Simulation summary

According to DFT-PBEsol, GeO₈SiSn₂ in No. 35 (-4.5% uniaxial deformation along [001]) has an a-axis lattice constant of 6.505 Å, a lattice constant b of 6.536 Å, a cell length c of 5.756 Å, a ρ of 6.326 g/cm3, a mean nearest-neighbour distance of 1.850 Å and a smallest first-neighbour distance of oxygen of 1.766 Å.